Q: What does GGA-PBEsol give for the band of the Si-H stretch of SiH bonded to three Si (2 modes per cell) at the reacting site after the step Cl* + H* → HCl(g) (at two bonded surface atoms (Si-Cl and Ge-H)) on H/Si(110) (H-capped everywhere but the reacting site) (1.3 nm² cell) (remark: not checked against measurements; the product may have lower forms; rough, from few k-points)?
A: The integrated IR absorption intensity per cell, summed over both in-plane polarisations is 140 km/mol.

Task: estimate the r2SCAN+rVV10 result for the band of the skeletal bend at CH bonded to two C (mixed with the skeletal bend at C bonded to two C and Si; the 3rd highest in wavenumber of 3 such; one mode per cell) at the reacting site after the step O-H* + SiPh(OMe)3 → O-SiPh(OMe)2* + MeOH on amorphous SiO2 with 4.1 OH per nm² (1.5 nm² cell) (remark: not checked against measurements; one small patch, and a learned potential made the glass; the product may have lower forms).
Answer: IR intensity per cell from the dynamic dipole normal to the surface 0.5 km/mol